DFT-PBEsol predicts that CuOScTe [P4/nmm] has a hole effective mass (harmonic mean over directions) of 0.402 m_e.
PBE0-1/3 predicts that Na2BaSrB2O6 [C2/m] (C2/m order with 60% unlike pairs) (remark: doubtful: it includes the strain energy of another functional's geometry) has an energy relative to the Cm ordering of -2.192 meV per atom.
DFT (LDA) predicts that Al2Co2NiTi [Amm2] (remark: doubtful: it includes the strain energy of another functional's geometry) has an E_f of -0.64 eV atom⁻¹.
HSE12s gives Fe7Co [I4/mmm] a net spin moment of 2.75 μB per atom.